Calculated properties

At the MACE-MPA-0+D3(BJ) (machine-learned potential) level, ZnCdSSe (P3m1) (at 2 GPa) shows a min. optical phonon freq. at Γ (imag. as negative) of 39.88 cm^-1.
At the DFT (PBEsol) level, NbScSr2O6 (C2/c) shows a min. optical phonon freq. at Γ (imag. as negative) of -62.44 cm^-1.
According to DFT (PBEsol), Al4PAs2Sb (Pmm2) (under uniaxial strain of +2.4% in the [100] direction, other dimensions fixed) has a min. optical phonon freq. at Γ (imag. as negative) of 68.06 cm^-1.
According to DFT (PBE), wurtzite zinc telluride has a min. optical phonon freq. at Γ (imag. as negative) of 40.94 cm^-1.